Calculated properties

Q: What does PET-OMat-S (machine-learned potential) give for a neutral C-on-N antisite in Ti4Al2CN (P-3m1) (32-atom cell, from the pure elements)?
A: The energy of formation is 1.7 eV.

Task: estimate the GGA-PBE result for a neutral O vacancy (next to 2 Sc and 1 Ta) in ScTaO4 (I41md) (36-atom cell, from the pure elements).
Answer: energy of formation 6.6 eV

Q: What does GGA-PBEsol give for a neutral phosphorus monovacancy (site 2 of 2) in In5P2AsSb2 (Cm) (30-atom cell, chemical potentials of the pure elements) (remark: doubtful)?
A: The energy of formation is 2.2 eV.

Q: What does PET-OMat-S (machine-learned potential) give for a neutral As interstitial in CuPt-ordered Ga2PAs (R3m) (28-atom cell, from the pure elements)?
A: The energy of formation is 3.3 eV.

Q: What does r²SCAN give for a neutral germanium monovacancy in GeS (R3m) (supercell size: 32 atoms, chemical potential limit: Ge-rich) (remark: doubtful: it includes the strain energy of another functional's geometry)?
A: The energy of formation is -0.1 eV.

Q: What does r²SCAN give for a neutral Ta vacancy in TaMo3 (R-3m) (32-atom cell, Ta-rich) (remark: doubtful: it includes the strain energy of another functional's geometry)?
A: The energy of formation is 3.9 eV.

Q: What does GGA-PBEsol give for the neutral molybdenum self-interstitial in cubic MoO3 (supercell size: 32 atoms, chemical potential limit: O-rich) (remark: doubtful)?
A: The energy of formation is 8.3 eV.

Q: What does LDA give for a neutral aluminum monovacancy (next to 9 Al and 3 Mo) in MoAl5 (R-3c) (supercell size: 48 atoms, chemical potential limit: Al-rich) (remark: doubtful: it includes the strain energy of another functional's geometry)?
A: The energy of formation is 1.4 eV.

Task: estimate the SevenNet-0 (machine-learned potential) result for a neutral selenium monovacancy in ordered HgS0.5Se0.5 (P-4m2) (32-atom cell, chemical potentials of the pure elements).
Answer: energy of formation 1.2 eV

Q: What does WC give for a neutral zinc monovacancy (site 2 of 2) in MgZn2O3 (P3m1) (24-atom supercell under +0.75% (0001) biaxial strain ({111} of the parent cubic lattice), pure-element chemical potentials) (remark: doubtful: it includes the strain energy of another functional's geometry)?
A: The energy of formation is 5.7 eV.

Task: estimate the r²SCAN result for a neutral Zn vacancy in cubic perovskite RbZnF3 (Pm-3m) (35-atom cell, from the pure elements).
Answer: energy of formation 7.6 eV

Task: estimate the SevenNet-l3i5 (machine-learned potential) result for a neutral oxygen monovacancy (site 1 of 3) in ordered Ge0.25Si0.75O2 (C2/m) (36-atom cell, chemical potentials of the pure elements).
Answer: energy of formation 5.1 eV

Task: estimate the AM05 result for a neutral zinc monovacancy in CaZn2Sb2 (P-3m1) (30-atom cell, chemical potentials of the pure elements) (remark: doubtful: it includes the strain energy of another functional's geometry).
Answer: energy of formation 0.8 eV

Q: What does SevenNet-l3i5 (machine-learned potential) give for a neutral sodium monovacancy in NaNCO (R3m) (32-atom cell, chemical potentials of the pure elements)?
A: The energy of formation is 3.9 eV.

Task: estimate the PET-OMat-S+D3(BJ) (machine-learned potential) result for a neutral sulfur monovacancy (3-fold site) in Sb2S3 (R-3m) (Sb-rich chemical potentials, 35 atoms per supercell, biaxial ε∥ = -0.5% in (0001)).
Answer: energy of formation 1.0 eV

Q: What does LDA give for a neutral interstitial lithium atom in 2H-GaS (supercell size: 32 atoms, chemical potential limit: Ga-rich) (remark: doubtful: it includes the strain energy of another functional's geometry)?
A: The energy of formation is -0.6 eV.

Q: What does GGA-PBEsol give for a neutral interstitial oxygen atom in LaYCl6 (P-6) (24-atom cell, chemical potentials of the pure elements)?
A: The energy of formation is 0.5 eV.

Task: estimate the GGA-PBE result for a neutral O interstitial in Sc3AlN4 (P4/mmm) (32-atom cell, from the pure elements) (remark: doubtful: it includes the strain energy of another functional's geometry).
Answer: energy of formation -0.5 eV

Q: What does GGA-PBEsol give for a neutral silicon-on-tin antisite in zinc blende Si0.5Sn0.5 (supercell size: 32 atoms, chemical potential limit: Sn-rich)?
A: The energy of formation is -0.3 eV.

Task: estimate the PET-OMat-S+D3(BJ) (machine-learned potential) result for a neutral In vacancy (site 3 of 3) in In3AlO6 (R3) (40-atom cell, from the pure elements).
Answer: energy of formation 8.3 eV

Q: What does GGA-PBEsol give for a neutral lithium monovacancy in LiPdGa2 (Fm-3m) (32-atom cell, chemical potentials of the pure elements)?
A: The energy of formation is 0.6 eV.

Q: What does GGA-PBE give for a neutral F interstitial in wurtzite GaN (P63mc) (36-atom cell, N-rich)?
A: The energy of formation is 1.3 eV.

Q: What does AM05 give for a neutral interstitial hydrogen atom in ZrNb3C2N2 (P3m1) (32-atom cell, chemical potentials of the pure elements) (remark: doubtful: it includes the strain energy of another functional's geometry)?
A: The energy of formation is 0.8 eV.

Q: What does GGA-PBEsol give for a neutral zinc monovacancy in Ni2Zn3Si (Fd-3m) (24-atom cell, chemical potentials of the pure elements) (remark: doubtful: it includes the strain energy of another functional's geometry)?
A: The energy of formation is 2.1 eV.

Q: What does r²SCAN give for a neutral tin-on-lead antisite in PbSnTe2 (P-1) (32-atom cell, chemical potentials of the pure elements) (remark: doubtful: it includes the strain energy of another functional's geometry)?
A: The energy of formation is 0.5 eV.

Task: estimate the SevenNet-0 (machine-learned potential) result for a neutral antimony-on-indium antisite (site 1 of 2) in In2GaSb3 (P3m1) (24-atom cell, chemical potentials of the pure elements).
Answer: energy of formation 0.6 eV

Task: estimate the r²SCAN result for a neutral arsenic-on-indium antisite in CuPt-ordered In0.5Ga0.5As (28-atom cell, chemical potentials of the pure elements) (remark: doubtful: it includes the strain energy of another functional's geometry).
Answer: energy of formation 1.9 eV

Q: What does SevenNet-l3i5 (machine-learned potential) give for a neutral zinc-on-cadmium antisite (site 3 of 3) in MgCd3Zn2O6 (P3m1) (48-atom cell, chemical potentials of the pure elements)?
A: The energy of formation is -1.0 eV.

Task: estimate the PET-OMat-S (machine-learned potential) result for a neutral ruthenium-on-nickel antisite in RuNiSi2 (Pmn2_1) (32-atom cell, chemical potentials of the pure elements).
Answer: energy of formation 0.1 eV

Q: What does GGA-PBEsol give for a neutral interstitial hydrogen atom in hcp Y (36-atom cell, chemical potentials of the pure elements)?
A: The energy of formation is -1.1 eV.

Task: estimate the MACE-MPA-0+D3(BJ) (machine-learned potential) result for a neutral tellurium monovacancy (site 3 of 3) in Sb2Te3 (Pnma) (supercell size: 40 atoms, chemical potential limit: Te-rich).
Answer: energy of formation 1.1 eV

Task: estimate the PBE+D3 result for the neutral carbon self-interstitial in Ga4C3 (R-3m) (supercell size: 28 atoms, chemical potential limit: Ga-rich) (remark: doubtful: it includes the strain energy of another functional's geometry).
Answer: energy of formation 2.8 eV